First-principles data

Compound; Space group; Case; Functional; Remark; Result
nickel monosilicide; Pnma; free-standing (010) slab, 0.67 nm thick,, 4 atomic layers, with 3.5 N atoms/nm² adsorbed in an ordered layer on the top face, 300 K, current along [001]; RPBE on rescaled r²SCAN geometries; not checked against measurements; "ballistic electrical conductance per unit width with a rigid -0.2 eV shift of the Fermi level 3.29 G₀/nm; ballistic electrical conductance per unit width with a rigid -0.1 eV shift of the Fermi level 2.75 G₀/nm; ballistic electrical conductance per unit width with a rigid +0.1 eV shift of the Fermi level 2.90 G₀/nm; ballistic electrical conductance per unit width with a rigid +0.2 eV shift of the Fermi level 3.07 G₀/nm"
aluminium; Fm-3m; in tension along [111], other stresses relaxed; r²SCAN; -; ΔV/V_0 at 15% tensile strain 9.3 %
bcc Mo(001) / Si-terminated fluorite CoSi2(001) junction; -; listed from the bottom up, matched at 13:9 surface cells, strained by up to 0.4%, each crystal's close-packed rows turned from the last one's by 34°; r²SCAN; an idealized interface; "interlayer separation at the Mo/CoSi2 interface, Mo underneath 1.74 Å; closest Mo–Si contact across the lower Mo/upper CoSi2 interface 2.38 Å; closest Mo–Co contact across the lower Mo/upper CoSi2 interface 2.84 Å"
Pca2₁ Hf0.5Zr0.5O2 with 6.25% La on cation sites, compensated by vacancies on 1.56% of O sites; -; (111) film at -1% biaxial strain, one quasi-random Hf15Zr15La2O63 cell, uniform polarization reversal with the polar and spacer layers swapping roles; GGA-PBEsol; "the same calculation in r2SCAN+rVV10 missed its lab check; real films switch at far lower fields"; "intrinsic E_c from the steepest slope of the path (forward) 7.9 MV/cm; backward-switching intrinsic E_c, from the steepest gradient of the energy–polarization path 5.6 MV/cm"
third transition state in the aqueous oxidation of the Si-Si bond of SiH2(OH)-SiH2OH (a cluster model of silicon) by H2O2; -; "3 further explicit waters, etchant at 1 mol/L, multistep oxidation; at this point: 2 Si-O bonds form, Si-Si breaks, O-O breaks and 2 H transfers"; B3LYP-D4/C-PCM; -; "distance between the central Si and the leaving Si 2.446 Å; magnitude of the imaginary frequency ν‡ 490 cm⁻¹; forming Si–O bond distance 2.975 Å; angle θ between the incipient bond and the bond to the leaving group (LG) 90 deg"
low-cristobalite SiO2(101) carrying 4.9 surface-bound Cl per nm²; -; reaction Ru(tmm)(CO)3 → Ru(tmm)(CO)2* + CO (Ru(tmm)(CO)3 = tricarbonyl(trimethylenemethane)ruthenium), 1.63 nm² cell, gas at 10 Pa; transition-state theory on HSE06-D3(BJ)//r²SCAN+rVV10; r2SCAN+rVV10 missed its lab check on sticking probabilities; "Arrhenius activation energy of the surface reaction starting from the adsorbed state at 250 °C 1.80 eV; log10 of the rate constant from the adsorbed state in s⁻¹ at 250 °C -3.1; log10 of the back-reaction rate constant in s⁻¹ at 250 °C 10.1; log10 of the reactive uptake coefficient at 250 °C -16.6"
Rh; Fm-3m; Sc on Rh's site at the intrinsic stacking fault on (111); r²SCAN; this method missed its lab check; Δγ per 1% of sites (dilute random solution estimate) -18.3 mJ/m²
Al3Ti; I4/mmm; Ti on Al's site, site of multiplicity 4 and symmetry -4m2, D022 structure; RPBE + dilute-defect thermodynamics with r²SCAN vibrations; not checked against measurements; "log10 of the equilibrium defect concentration per lattice site at 400 °C in the stoichiometric crystal -11.7; log10 c_eq (per lattice site) at 400 °C, Al-rich by 0.2 at.% -18.0; log10 c_eq (per lattice site) at 400 °C, Ti-rich by 0.2 at.% -5.5"
amorphous InGaZnO4 generated with a cooling rate of 3 K/ps; -; "O atom (of a hydroxyl; neighbours In at 2.22 Å (which has 6 O), In at 2.25 Å (6 O), Zn at 2.32 Å (5 O); H at 0.976 Å; 0.98 Å from the defect) at interstitial H (charge +1; as a hydroxyl; nearest metals Zn at 2.3 Å, In at 2.7 Å, In at 2.7 Å, In at 2.8 Å and Zn at 3.0 Å), 1 eV broadening, energy scale calibrated to ZnO's measured peak"; r²SCAN with half a core hole; "such values missed their lab check; a learned potential made the glass"; "X-ray absorption onset E_onset at the O K edge (0.25 Mb criterion) 533.45 eV; center of mass of the O K-edge XAS spectrum between 528 and 548 eV 539.65 eV; oxygen K-shell absorption peak energy E_p (only peak) 539.4 eV"
wurtzite AlN; P63mc; As on N's site, charge +1, spin 1/2, about C3v symmetry, nucleus: Al with 4 N at 1.86 to 1.93 Å, 4.77 Å from the atom with the most spin, mean of 3 alike; DD-PBE0 on HSE06 geometries; the isotropic part lacks core polarization; "isotropic ²⁷Al HFCC 5.37 MHz; ²⁷Al dipolar hyperfine coupling b (A_∥ = a_iso + 2b) 1.46 MHz"
aluminum at the Σ3 (112)[1-10] symmetric tilt grain boundary in fcc iridium; -; substituting for Ir 3.7 Å from the boundary plane, one solute atom per 0.72 nm²; r²SCAN; this method missed its lab check; segregation energy relative to a substitutional site in bulk Ir (negative = favorable segregation) -0.06 eV
bare W(110); -; "bis(tert-butylimido)bis(dimethylamido)molybdenum adsorbed on a full inhibitor layer of aniline (bound by aniline → C6H6N* + ½ H2; 2.0 per nm²), 1.48 nm² cell"; transition-state theory on r²SCAN+rVV10; "not checked against measurements; with estimated vibrations"; "Arrhenius parameter E_a of molecular desorption at 250 °C 1.04 eV; log10(A_des / s⁻¹) for molecular desorption at 250 °C 19.7; decadic logarithm of the molecular desorption rate constant in s⁻¹ at 150 °C 7.3; decadic logarithm of the molecular desorption rate constant in s⁻¹ at 250 °C 9.7; decadic logarithm of the molecular desorption rate constant in s⁻¹ at 350 °C 11.3"
clean (100) facet of TiN; -; ordered monolayer of the phosphonic acid C18H39O3P (R-PO(OH)2 → RPO3* + H2, R = octadecyl); r²SCAN+rVV10 on rev-vdW-DF2 geometries; "this kind of calculation missed its lab check; at one density or more, includes a rearrangement of the surface"; packing density with the lowest energy per molecule among 3.2, 3.74 and 4.48 3.20 molecules/nm²
beta-Bi2Pd; -; r2SCAN structure; HSE06 + Boltzmann transport with a constant mean free path; "the same calculation in r2SCAN missed its lab check; without dispersion, so weakly bound layers or chains may lie too far apart; the lattice has imaginary phonons at 295 K in one or more functionals"; "Hall carrier density at 295 K from the absolute value of the average Hall coefficient 2.54 ×10²² cm⁻³; Hall mobility per nanometre of carrier mean free path (T = 295 K) 1.99 cm²/(V s)"
indium zinc oxide (amorphous, 1 In per 2 Zn); -; "Zn atom (neighbours O at 2.00, 2.01, 2.03, 2.31, 2.33 and 2.45 Å; nearest metal Zn at 2.81 Å; 4.63 Å from the defect) at an O vacancy (charge +1; the missing O was bonded to 2 In and 1 Zn; nearest metals Zn at 1.7 Å, In at 1.8 Å, In at 2.3 Å, In at 3.3 Å and Zn at 3.6 Å)"; HSE06 on r²SCAN geometries; "a learned potential made the glass; this form is never the stable one in HSE06"; "integrated s spin density within the atom's PAW sphere 0.001 electrons; l = 1 projected spin population in the atom's PAW augmentation sphere 0.001 electrons; d-orbital spin population in the atom's PAW sphere 0.001 electrons"
gas-phase dissociative ionization e⁻ + Sn(OMe)4 → Sn(OMe)3⁺ + OCH3 + 2 e⁻; -; -; ωB97M-V//ωB97X-D3(BJ); not checked against measurements; minimum energy thermochemically required for the reaction at 0 K 10.67 eV
t-phase HfO2 (P42/nmc) with 18.8% Lu (cation-site basis) and 4.69% compensating O vacancies (O-site basis); -; stress-free, one quasi-random Hf26Lu6O61 cell; GGA-PBEsol; "not checked against measurements; the tetragonal cell is distorted, and is tetragonal only on average; nearer to cubic than to tetragonal"; "minimum pseudocubic lattice parameter 5.094 Å; intermediate-length cell edge in the pseudocubic setting 5.097 Å; longest pseudocubic axis 5.098 Å"
initially bare Si0.5Ge0.5(100), with buckled dimers (p(2×2)), after adsorbing 13.1 F per nm²; -; 1.23 nm² cell; r²SCAN+rVV10; "a rebuilt layer, which a real surface needn't reach; one random arrangement of the alloy"; "mean atoms-in-molecules (AIM) charge by Bader partitioning for added F with Si coordination number 1 -0.86 e; d(F-Si), mean for added F bonded to 1 Si 1.583 Å"
gaseous Sn(iPr)(NMe2)3; -; name: tris(dimethylamido)(isopropyl)tin; ωB97M-V//ωB97X-D3(BJ); -; ΔE_relax (cation, neutral geometry → cation geometry) -0.51 eV
gaseous In(OiPr); -; name: isopropoxoindium; ωB97M-V without VV10//ωB97X-D3(BJ); not checked against measurements; orientationally averaged static electronic polarizability 12.9 Å3
gaseous Al(CH3)3; -; -; ωB97X-D3(BJ); -; μ 0.01 D
In2O3 (amorphous); -; O atom (bonded to 3 In at 2.06 to 2.12 Å), defect-free, quenched sample 4; r²SCAN; "such values missed their lab check; a learned potential made the glass"; "¹⁷O QCC (C_Q) 4.81 MHz; asymmetry parameter η of the electric field gradient tensor 0.67"
the gas-phase reaction B(OEt)3 → BH(OEt)2 + MeCHO; -; -; r²SCAN-D4//PBE0-D3(BJ); not checked against measurements; enthalpy of activation, ΔH‡, at T = 298 K for one step 270.0 kJ mol⁻¹
water attack on cluster-modeled SiO2 (Si(OSiH3)(OH)F-OSiH3) with Si-O bond rupture in aqueous solution; -; 3 further explicit waters, in pure water, associative path; ωB97M-V/C-PCM//B3LYP-D4; "this method missed its lab check; the change with temperature is unreliable"; "decadic logarithm of the Eyring–Polanyi rate per bond in s⁻¹ at 80 °C in neat water 1.1; decadic logarithm of the Eyring–Polanyi rate per bond in s⁻¹ at 160 °C in neat water 1.6"
splitting of COOH* into CO* and OH* on the CoSi2(111) surface with silicon as the outermost layer; -; -; r²SCAN+rVV10//rev-vdW-DF2; not checked against measurements; reaction energy relative to isolated adsorbed species, without coadsorbate interactions -0.81 eV
an interstitial O2 molecule in amorphous In-Ga-Zn oxide (In:Ga:Zn = 3:1:2); -; mean over sites beside voids; HSE06 (relaxed in HSE06); "a learned potential made the glass; not checked against measurements, and a related check on crystals missed"; "(0/2-) CTL below the CBM 0.50 eV; (0/-) CTL below the CBM 0.55 eV; (-/2-) CTL below the CBM 0.36 eV"
amorphous Al2O3 with 7.2 OH per 100 Å² of surface; -; "reaction C6H15OSi* + H* → C6H16OSi at a full inhibitor layer of butyl(dimethylamino)dimethylsilane (bound by SiMe2(nBu)(NMe2) + H* → SiC6H15* + C2H7N; 2.7 per nm²), 1.11 nm² cell"; transition-state theory on HSE06-D3(BJ)//r²SCAN+rVV10; "r2SCAN+rVV10 missed its lab check on layers' densities and losses; one patch of a glass that a learned potential made; the slab has a lower form"; "lg(r_net / s⁻¹) per site, competing pathways excluded, T = 150 °C 1.2; lg(r_net / s⁻¹) per site, competing pathways excluded, T = 250 °C 4.7; lg(r_net / s⁻¹) per site, competing pathways excluded, T = 350 °C 7.1; lg(r_net / s⁻¹) per site, competing pathways excluded, T = 450 °C 8.7"
P21/c-phase ZrO2 with 6.25% of cation sites La, 6.25% of cation sites Y and 3.12% of O sites vacant to compensate charge; -; stress-free, one quasi-random Zr28La2Y2O62 cell; r²SCAN+rVV10; -; "effective coordination number of La 7.0; d_mean(La), bond length 2.421 Å; effective coordination number of Zr 6.5; d_mean(Zr), bond length 2.139 Å; effective coordination number of Y 6.1; d_mean(Y), bond length 2.249 Å"
SiFI3 on Si-terminated MnP-type RhSi(011), axes b < a < c; -; -; rev-vdW-DF2; some starts fell apart, so it may be short-lived; "ΔZPVE on adsorption 0.01 eV; Bader charge on the adsorbate (net) 0.06 e; work-function difference between the surface with and without the adsorbate, one adsorbate per 1.58 nm² -0.19 eV; top harmonic vibrational frequency of the adsorbed species 847 cm⁻¹"
O-vacancy defect in an a-In-Ga-O film composition of In:Ga = 1:1 (atomic); -; mean over sites; HISS + transition-state theory with r²SCAN prefactors; "a learned potential made the glass; not checked against measurements"; "log10 vacancy hopping rate [s⁻¹], lowest-E_a jump, charge +2, 100 °C 1.9; log10 vacancy hopping rate [s⁻¹], lowest-E_a jump, charge +2, 250 °C 5.2; log10 vacancy hopping rate [s⁻¹], lowest-E_a jump, charge +2, 400 °C 7.0"
Al3Ru2; I4/mmm; Ni_{Ru}; r²SCAN + defect scattering theory; not checked against measurements; "Tr(Δρ_0)/(3c) (c → 0) 8.79 μΩ cm per at.%; dρ_0,a/dc (c → 0) 4.62 μΩ cm per at.%; dilute-limit defect resistivity per at.% for current along c 17.1 μΩ cm per at.%"
NH2/NH-terminated amorphous Si3N4 (4.3 NH2/nm², 4.3 NH/nm²); -; "reaction [C6H3N3]H* + RuO4 → [C6H3N3]ORuO2(OH)* at a full inhibitor layer of benzotriazole (bound by benzotriazole + NH2* → C6H4N3* + NH3; 3.4 per nm²), 1.16 nm² cell, gas at 10 Pa"; transition-state theory on HSE06-D3(BJ)//r²SCAN+rVV10; "not checked against measurements; its edge-sharing tetrahedra may be unusually reactive; one patch of a glass that a learned potential made; the slab has a lower form; with estimated vibrations"; "Arrhenius activation energy of the surface reaction starting from the adsorbed state at 250 °C 0.78 eV; log10 of the rate constant from the adsorbed state in s⁻¹ at 250 °C 4.2; log10 of the back-reaction rate constant in s⁻¹ at 250 °C -10.9; log10 of the reactive uptake coefficient at 250 °C -6.0"